H-covered Si(111), reaction Ga(CH3)3(g) + H* → Ga(CH3)2* + CH4(g) (exchange with a surface group; the two bonds swap partners) at a surface Si atom, 1.15 nm² cell
functional: transition-state theory on ωB97M-V//r2SCAN+rVV10 with a CCSD(T) cluster correction
remark: not checked against measurements
log10 k_ads→TS (k in s⁻¹) at 800 °C: 5.2
log10 k_ads→TS (k in s⁻¹) at 1000 °C: 6.2

hydroxylated rutile SnO2(110), with 4.7 terminal OH and 4.7 bridging OH per nm², etch step *Sn + *OH + HF(g) + HF(g) → *Sn-F + HF(g) + H2O(g) (HF turning OH into H2O, with a second HF as the proton's relay), 1.29 nm² surface cell
functional: transition-state theory on r2SCAN+rVV10
remark: not checked against measurements; sensitive to the slab's thickness; the products lie above the transition state
log10 of the elementary-step rate constant in s⁻¹ from the adsorbed state at T = 25 °C: -1.3
log10 of the elementary-step rate constant in s⁻¹ from the adsorbed state at T = 250 °C: 4.3
log10 of the elementary-step rate constant in s⁻¹ from the adsorbed state at T = 600 °C: 7.2

hydrogen-covered germanium (110) surface, reaction H* + H* → H2(g) (recombinative desorption) at two top atoms that face each other across a trough (Ge-H and Ge-H), 1.36 nm² surface cell
functional: transition-state theory on r2SCAN+rVV10
remark: this method missed its lab check on barriers
log10 of the rate constant in s⁻¹ at 300 °C: -0.5
log10 of the rate constant in s⁻¹ at 400 °C: 1.8
log10 of the rate constant in s⁻¹ at 500 °C: 3.5

β-Si3N4(0001) with respective NH2 and NH surface densities of 6.0 and 6.0 nm⁻², reaction N-H* + Zr(OMe)4 → N-Zr(OMe)3* + MeOH (first ligand exchange), 1.50 nm² supercell
functional: transition-state theory on rev-vdW-DF2//r2SCAN+rVV10
remark: r2SCAN+rVV10 missed its lab check on barriers; the products lie above the transition state
log10 surface reaction rate constant (s⁻¹, from the adsorbed state, 100 °C): 3.9
log10 surface reaction rate constant (s⁻¹, from the adsorbed state, 200 °C): 5.6
log10 surface reaction rate constant (s⁻¹, from the adsorbed state, 300 °C): 6.8
log10 surface reaction rate constant (s⁻¹, from the adsorbed state, 400 °C): 7.6

α-cristobalite SiO2(101) slab with 4.9 single Si–OH groups per square nanometer of surface, reaction Mg-O-H* + LaCp3 → Mg-O-La(C5H5)2* + CpH (next cycle's ligand exchange; following O-H* + MgCp2 → O-Mg(C5H5)* + CpH and then O-Mg(C5H5)* + H2O → O-Mg(OH)* + CpH; the grafted Mg is bonded to two O and one OH of the surface), 1.63 nm² supercell
functional: transition-state theory on rev-vdW-DF2//r2SCAN+rVV10
remark: r2SCAN+rVV10 missed its lab check on barriers; the reference surface relaxed to a lower form; the starting fragment isn't quite the equation's
log10 surface reaction rate constant (s⁻¹, from the adsorbed state, 100 °C): 9.3
log10 surface reaction rate constant (s⁻¹, from the adsorbed state, 200 °C): 10.0
log10 surface reaction rate constant (s⁻¹, from the adsorbed state, 300 °C): 10.5
log10 surface reaction rate constant (s⁻¹, from the adsorbed state, 400 °C): 10.8

clean InAs(110), reaction Te(C2H5)2(g) → TeC2H5* + C2H5* (dissociative adsorption; TeC2H5 goes to the In atom and C2H5 to the As atom) at two bonded surface atoms (bare In and bare As), 1.57 nm² cell
functional: transition-state theory on ωB97M-V//r2SCAN+rVV10
remark: r2SCAN+rVV10 missed its lab check on barriers
log10 k_ads→TS (k in s⁻¹) at 400 °C: -3.2
log10 k_ads→TS (k in s⁻¹) at 550 °C: -0.1
log10 k_ads→TS (k in s⁻¹) at 700 °C: 2.0

AlN(10-10) terminated by Al–NH2 and N–H groups (one per surface Al and N, respectively), reaction N-H* + AlH3(NMe3) → N-AlH2(NMe3)* + H2 (first ligand exchange), 0.93 nm² supercell
functional: transition-state theory on HSE06-D3(BJ)//r2SCAN+rVV10
remark: r2SCAN+rVV10 missed its lab check on barriers; a higher saddle may lie on the way; a lower path may exist
log10 surface reaction rate constant (s⁻¹, from the adsorbed state, 100 °C): -0.7
log10 surface reaction rate constant (s⁻¹, from the adsorbed state, 200 °C): 2.1
log10 surface reaction rate constant (s⁻¹, from the adsorbed state, 300 °C): 4.0
log10 surface reaction rate constant (s⁻¹, from the adsorbed state, 400 °C): 5.3

α-phase Al2O3(0001) surface after hydroxylation, with an areal density of bridging OH of 15.3 nm⁻², reaction (O)2AlEt* + H2O → (O)2Al(OH)* + C2H6 (co-reactant's ligand exchange; following O-H* + AlEt3 → O-AlEt2* + C2H6 and then O-H* + O-AlEt2* → (O)2AlEt* + C2H6; the grafted Al is bonded to two O and one OH of the surface), 1.37 nm² surface cell
functional: transition-state theory on ωB97M-V//r2SCAN+rVV10
remark: r2SCAN+rVV10 missed its lab check on barriers
log10 k_ads→TS (k in s⁻¹) at 300 °C: 3.2
log10 k_ads→TS (k in s⁻¹) at 400 °C: 4.7

pristine TiN(100) surface, reaction SiH3* → SiH2* + H* (further dissociation; following SiH3(NiPr2) → SiH3* + NiPr2*; the grafted Si is bonded to no atom of the surface), 1.16 nm² surface cell
functional: transition-state theory on r2SCAN+rVV10
remark: not checked against measurements
log10 of the rate constant in s⁻¹ at 100 °C: 0.7
log10 of the rate constant in s⁻¹ at 200 °C: 3.2
log10 of the rate constant in s⁻¹ at 300 °C: 4.8
log10 of the rate constant in s⁻¹ at 400 °C: 5.9

otherwise H-terminated Si(001)-(2×1), reaction GeCl3* + H* → GeCl2* + HCl(g) (elimination from an adsorbed fragment; the group's Cl leaves with the other site's H) at neighbouring atoms of two dimers in one row (Ge-GeCl3 and Ge-H), 2.36 nm² supercell
functional: transition-state theory on RPBE//r2SCAN+rVV10
remark: not checked against measurements; its electronic state is in doubt; the products lie above the transition state
log₁₀(k/s⁻¹) for barrier crossing at 400 °C: 0.8
log₁₀(k/s⁻¹) for barrier crossing at 600 °C: 3.9
log₁₀(k/s⁻¹) for barrier crossing at 800 °C: 5.9
log₁₀(k/s⁻¹) for barrier crossing at 1000 °C: 7.2

OH-terminated amorphous InGaZnO4 (6.9 OH nm⁻²), reaction O-SiMe2(NMe2)* + H2O → O-SiMe2(OH)* + HNMe2 (co-reactant's ligand exchange; following O-H* + SiMe2(NMe2)2 → O-SiMe2(NMe2)* + HNMe2; the grafted Si is bonded to one O of the surface), 1.16 nm² supercell
functional: transition-state theory on r2SCAN+rVV10
remark: this method missed its lab check on barriers; a higher saddle may lie on the way; one patch of a glass that a learned potential made
log10 of the rate constant of crossing the barrier from an intermediate in s⁻¹, 300 °C: 4.3
log10 of the rate constant of crossing the barrier from an intermediate in s⁻¹, 400 °C: 5.5

clean anatase TiO2(101), reaction SiH3(NiPr2) → SiH3* + NiPr2* (dissociative adsorption), 1.16 nm² supercell
functional: transition-state theory on HSE06-D3(BJ)//r2SCAN+rVV10
remark: r2SCAN+rVV10 missed its lab check on barriers
log10 surface reaction rate constant (s⁻¹, from the adsorbed state, 100 °C): 4.2
log10 surface reaction rate constant (s⁻¹, from the adsorbed state, 200 °C): 6.0
log10 surface reaction rate constant (s⁻¹, from the adsorbed state, 300 °C): 7.1
log10 surface reaction rate constant (s⁻¹, from the adsorbed state, 400 °C): 7.9

Cl-covered Ta(110) (0.8 Cl atoms per nm² on the terrace), etch step *TaOCl + *Cl → TaOCl2(g) (the Ta is an adatom, and takes Cl from the terrace), 1.23 nm² surface cell
functional: transition-state theory on RPBE//r2SCAN+rVV10
remark: not checked against measurements; a higher saddle may lie on the way; the products lie above the transition state
log10 of the rate constant for crossing the barrier (in s⁻¹) at 25 °C: -4.3
log10 of the rate constant for crossing the barrier (in s⁻¹) at 250 °C: 2.9
log10 of the rate constant for crossing the barrier (in s⁻¹) at 600 °C: 6.8

hydroxylated β-Ga2O3(010), with 5.8 terminal OH and 5.8 bridging OH per nm², reaction O-InMe(dmp)* + H2O → O-In(OH)(dmp)* + CH4 (co-reactant's ligand exchange; following O-H* + InMe2(dmp) → O-InMe(dmp)* + CH4; the grafted In is bonded to two OH of the surface; dmp = 3-dimethylaminopropyl), 1.37 nm² cell
functional: transition-state theory on HSE06-D3(BJ)//r2SCAN+rVV10
remark: r2SCAN+rVV10 missed its lab check on barriers; a higher saddle may lie on the way; the barrier may be largely the molecule's release from another site
log10 k_ads→TS (k in s⁻¹) at 300 °C: 0.2
log10 k_ads→TS (k in s⁻¹) at 400 °C: 1.9

otherwise Cl-terminated Ge(001)-(2×1), reaction I* + H* → HI(g) (recombinative desorption) at the two atoms of one dimer (Ge-I and Sn-H), 2.56 nm² surface cell
functional: transition-state theory on rev-vdW-DF2//r2SCAN+rVV10
remark: r2SCAN+rVV10 missed its lab check on barriers; the products lie above the transition state
log10 of the rate constant in s⁻¹ at 300 °C: 5.7
log10 of the rate constant in s⁻¹ at 400 °C: 6.8
log10 of the rate constant in s⁻¹ at 500 °C: 7.6

hexagonal wurtzite ZnO(0001) surface hydroxylated with 5.6 bridge-bonded OH per nm², reaction OH* + NH3 → NH2* + H2O (surface group's replacement), 1.08 nm² surface cell
functional: transition-state theory on RPBE//r2SCAN+rVV10
remark: not checked against measurements; the polar slab has an unscreened field; the product isn't quite the equation's; the products lie above the transition state
log10 k_ads→TS (k in s⁻¹) at 100 °C: 7.6
log10 k_ads→TS (k in s⁻¹) at 200 °C: 8.5
log10 k_ads→TS (k in s⁻¹) at 300 °C: 9.1
log10 k_ads→TS (k in s⁻¹) at 400 °C: 9.6